Computed values

Crystal; Symmetry; Theory; Atomic volume [Å3/atom]
tetragonal Cu2GaBS4; I-4; r2SCAN+rVV10; 16.1
tetragonal Zn2ZrO4; P4322; HSE; 11.9
orthorhombic La4SnTe3; Cmmm; r²SCAN; 34.9
monoclinic Cu2CdSnTe2S2; C2; r2SCAN+rVV10; 25.0
monoclinic Li6Au3In; P21/m; r²SCAN; 16.1
orthorhombic Sr2Au3Bi; Fmmm; r2SCAN+rVV10; 27.2
tetragonal LaNbSi3; I4mm; r²SCAN; 19.8
orthorhombic SrTa2N4; Cmcm; r²SCAN; 12.5